First-principles data

Compound	Space group	System	Method	Cell parameter a [Å]	Length of lattice vector b [Å]	c-axis length [Å]	Crystal density [g/cm³]	Nearest-neighbor distance averaged over all atoms [Å]	Shortest Ti–X distance (X in the first shell) [Å]
orthorhombic Al2CoNi2Ti	Amm2, orthorhombic	ε_[010] = -0.8%, uniaxial	r²SCAN	4.054	4.017	9.064	6.259	2.416	2.443